When Ba3Fe2Ga2Al2O12 [P21] is calculated with HSE06, the computed bandgap is 4.7 eV.
When Y4SnSbN [Cmcm] is calculated with r2SCAN+rVV10, the ωp is 2.51 eV, the rms Fermi velocity ⟨v_F²⟩^(1/2) is 3.70 ×10⁵ m/s, the ρ0λ product is 30.6 ×10⁻¹⁶ Ω m², the smallest intraband plasma frequency is 2.19 eV, the largest principal plasma frequency is 2.67 eV and the resistivity × MFP along the best axis is 28.1 ×10⁻¹⁶ Ω m².
We ran r2SCAN+U on orthorhombic rubidium ferrite and found that its E_above_hull is 0.0 meV per atom and its crystallographic density Dx is 4.27 g/cm^3.
When BaMg2Cu [Cmcm] is calculated with r²SCAN, the volume is 28 A^3/atom.
We ran r²SCAN on ordered Hf0.2Zr0.8Co [P4/mmm] and found that its magnetization is 0.35 T and its spin polarization at the Fermi level is 56 %.
When AuI6Np [C2/m] is calculated with r2SCAN+rVV10, the ωp is 0.56 eV, the rms Fermi velocity ⟨v_F²⟩^(1/2) is 1.40 ×10⁵ m/s, the ρ0λ product is 251 ×10⁻¹⁶ Ω m², the smallest intraband plasma frequency is 0.14 eV, the largest principal plasma frequency is 0.79 eV and the resistivity × MFP along the best axis is 130 ×10⁻¹⁶ Ω m².
When Nb5Sb2Ti [P-4m2] is calculated with r²SCAN, the interband contribution to ε2 at 3 eV is 21 and the interband contribution to ε2 at 5 eV is 9.0.
We ran r²SCAN on ZrCuGa2 [P4/mmm] and found that its real part of the relative permittivity at 633 nm is 7.2 and its ε2 at 633 nm is 15.
We ran r²SCAN on Li6Np2O7 [P-1] and found that its DOS effective mass md* of the conduction band is 13 m_0, its effective density of states at the conduction band edge at room temperature is 1.2e+21 cm^-3, its splitting between the lowest CB and the next like-spin CB is 0.09 eV, its hole eff. mass is 32 m_0, its hole DOS mass mdh is 19 m_0 and its effective valence band density of states (300 K) is 2.1e+21 cm^-3.
We ran HSE06 on K3LiCe2S6 [C2/m] and found that its computed bandgap is 2.5 eV.
We ran r²SCAN on FeRh6Ir [Fm-3m] and found that its DOS(EF) (with SOC) is 0.86 per eV per atom and its cohesion energy calculated with SO coupling is 5.41 eV/atom.
When B4ThV [Cmmm] is calculated with r²SCAN, the absolute value of eQV_zz/h at the vanadium nucleus is 1.96 MHz and the highest zero-field quadrupole resonance frequency of the V nuclei is 0.419 MHz.
When Ba3FeO6Rh [R-3c] is calculated with r2SCAN+U, the shear modulus G is 52.6 GPa, the tensile modulus is 137 GPa, the Poisson's ratio is 0.30, the crystallographic density Dx is 6.69 g/cm^3, the bulk modulus under hydrostatic loading is 117 GPa and the universal anisotropy index A^U is 0.46.
When Au3PdSr3 [C2/m] is calculated with r²SCAN, the ωp is 3.03 eV, the rms Fermi velocity ⟨v_F²⟩^(1/2) is 5.04 ×10⁵ m/s, the ρ0λ product is 29.8 ×10⁻¹⁶ Ω m², the smallest intraband plasma frequency is 2.77 eV, the largest principal plasma frequency is 3.28 eV and the resistivity × MFP along the best axis is 26.8 ×10⁻¹⁶ Ω m².
We ran r2SCAN+U on Li2Fe(CO3)2 [P21/c] and found that its splitting between the top valence band and the next same-spin band is 0.63 eV.
We ran r2SCAN+U on TlFe2SnO6 [P1] and found that its average QTAIM atomic volume of Tl is 15.7 Å³, its average QTAIM atomic volume of Fe is 8.7 Å³, its average QTAIM atomic volume of Sn is 10.5 Å³ and its average QTAIM atomic volume of O is 12.4 Å³.